First-principles data

Crystal	System	Functional	Remark	Ionization energy [eV]
PbSe	sheet	HSE06@PBE	-	4.6
SnSe	sheet, -2% biaxial strain in its plane	PBEsol	-	4.0
Hf1 S2	two-dimensional structure, uniaxial ε = +1% along the shortest lattice translation	RPBE	-	6.4
GeTe	sheet	PBE+SOC	-	4.0
NbOBrI	sheet, +1.5% biaxial strain in its plane	PBE	-	5.3
Br2 Ge1 La2	two-dimensional structure, both in-plane lattice constants changed by +0.8%	TPSS	-	4.7
Bi1 Sc1 Se2 Te1	two-dimensional structure	r²SCAN	doubtful	5.1
As2 S3 Sc2 Se1 Te2	two-dimensional structure, fixed Sc₂Sb₂SeS₃Te₂ cell	HSE06	doubtful	6.6
C	two-dimensional structure, uniaxial ΔL/L0 = +1.5% along the in-plane direction orthogonal to a shortest lattice vector	r²SCAN	-	4.3
Ga1 Se1	two-dimensional structure, both in-plane lattice constants changed by +1.6%	PBE	-	5.7
Al1 Ga1 In4 Se3 Te3	two-dimensional structure, both in-plane lattice constants changed by -1.5%	PBE	doubtful	5.5
Ga1 In5 S6	two-dimensional structure	LDA	doubtful	6.6
Ni1 O3 P1	two-dimensional structure, fixed TiPO₃ cell	r²SCAN	-	7.7
CrCl3	sheet, on the lattice of CrBr3	PBE	-	6.9
In6TeSSe4	sheet, +3.2% uniaxial strain in its plane, at right angles to a shortest lattice vector, other dimensions held	HSE06@PBE	doubtful	6.2
Bi2 Pb1 Te4	two-dimensional structure	r²SCAN	-	5.6
WSSe	sheet	HSE06@PBE	doubtful	5.2
Mo1 S2	two-dimensional structure, both in-plane lattice constants changed by +1.2%	PBEsol	-	6.0
CdHgBr4	sheet, on the lattice of CdHgCl4	LDA	-	6.9
Ge1 Se4 Sn1	two-dimensional structure	PBE	-	5.7
CuInTe2	sheet	SCAN	-	4.8
S1 Se1 Sn1	two-dimensional structure	revPBE	-	6.2
Bi2 S1 Te2	two-dimensional structure	HSE03	doubtful	6.5
Mo1 O4 W1	two-dimensional structure	LDA	-	7.0
Bi1 Ge1 Sb1 Te4	two-dimensional structure, both in-plane lattice constants changed by +1%	LDA	doubtful: the k-points may have missed a band edge, or a crossing of bands	5.5
In4 S1 Se3	two-dimensional structure	PBEsol	doubtful	6.1
Sb2 Te3	two-dimensional structure	HSE06	-	5.2
Al1 Cu1 Te2	two-dimensional structure	optB88-vdW	-	4.6
S1 Sn1	two-dimensional structure	PBEsol	-	4.5
Cl2 Mg1	two-dimensional structure	HSE06	-	9.2
Hf1 Pt1 Se2 Te2	two-dimensional structure, both in-plane lattice constants changed by +1.5%	HSE06@PBE	doubtful	5.2
Ga2SeS	sheet, +2% uniaxial strain along a shortest lattice vector	HSE06	doubtful	6.4